Simulation summary

According to HSE, ScGaN₂ [P3m1] has a computed smallest valence-to-conduction band gap at the same k-point of 3.302 eV.